According to PET-OMat-S (machine-learned potential), Ru5Rh3Pt2 [#156] has a c44 of 70.30 GPa and a Poisson's ratio (Hill) of 0.327.